{"compound": "amorphous InGaZnO4", "system": "O atom (neighbours Ga at 1.81 Å (which has 4 O), In at 2.17 Å (5 O), In at 2.21 Å (6 O); 3.6 Å from the defect) at an O vacancy holding one H (charge 0; as H on metal; the missing O was bonded to 2 In, 1 Ga and 1 Zn; nearest metals In at 1.9 Å, In at 2.1 Å, Zn at 2.2 Å, Ga at 3.3 Å and Ga at 3.4 Å)", "method": "LAK on r²SCAN geometries", "remark": "a learned potential made the glass; it may ionize in a larger cell; this form is never the stable one in HSE06", "net s spin on the atom (in its PAW sphere) [electrons]": 0.007, "net p spin on the atom (in its PAW sphere) [electrons]": 0.058}